Simulation summary

When aqueous Ge-O scission with HF as the etching species (Ge(OH)2F-OGe(OH)3 cluster for GeO2) (3 additional explicit water molecules, 1 M etchant, associative mechanism) is calculated with LC-ωPBE-D3(BJ)/SMD//B3LYP-D4 (remark: this method missed its lab check; in ωB97M-V/SMD it lies below a neighboring minimum, so is no barrier from that side), the relative Gibbs energy of TS2 (hydrogen transfer, 25 °C, separated reactants as zero) is 1.5 kJ mol⁻¹, the free energy of the H-transfer transition state TS4 relative to the isolated reactants at 25 °C is 13.0 kJ mol⁻¹ and the ΔG(TS5) vs. separated reactants (H transfer, 25 °C) is 20.1 kJ mol⁻¹.